Computed values

an O vacancy with added H near the interface of amorphous Al2O3 on amorphous SiO2, 2.6 Å into the amorphous Al2O3 from interface 1
functional: TASK
remark: one site in one model; one charge is only metastable; the glass itself may hold the carrier; the passivant doesn't stay bonded at the defect; the same calculation in HSE06 missed its lab check
defect level (+2/+1) above E_V of a-Al2O3: -0.06 eV

O interstitial near the amorphous ZrO2/amorphous Al2O3 interface, 2.7 Å into the amorphous Al2O3 from interface 1, bonded to 1 Al + 1 O at charge +2, bonded to 2 Al + 1 Zr at charge -2
functional: HSE06
remark: one site in one model; a metastable level; this method missed its lab check
defect level (+1/0) above E_V of a-Al2O3: 1.10 eV
CTL (+1/0) depth below the a-Al2O3 CBM: 4.34 eV

Ga interstitial near the amorphous Al2O3/amorphous InGaZn4O7 interface, 0.2 Å into the amorphous Al2O3 from interface 1, bonded to 4 O at charge +3, bonded to 3 O + 2 Zn at charge +1
functional: HSE06
remark: one site in one model; one charge is only metastable; includes a wider rearrangement of the stack; the defect moves or rebonds away from this site; not converged with the cell's size; its depth differs with its charge; this method missed its lab check
defect level (+3/+1) above E_V of a-Al2O3: 2.35 eV
CTL (+3/+1) depth below the a-Al2O3 CBM: 3.09 eV